| Compound | System | Method | Remark | Initial-state O 1s core-level binding energy shift relative to the O average in the defect-free film [eV] | Defect-induced initial-state shift in the O 1s binding energy of the same atom [eV] |
|---|---|---|---|---|---|
| amorphous form of InGaZnO4 | O atom (bonded to 2 In and 1 Ga; 2.74 Å from the defect) at interstitial H (charge +1; as a hydroxyl; nearest metals In at 2.5 Å, Ga at 2.5 Å, Zn at 2.5 Å, In at 2.5 Å and In at 3.0 Å) | DFT-r2SCAN | not checked against measurements; a learned potential made the glass; without the cell's charged background, about 0.2 eV higher per unit of positive charge; with the core hole its sign may differ | -0.08 | 0.28 |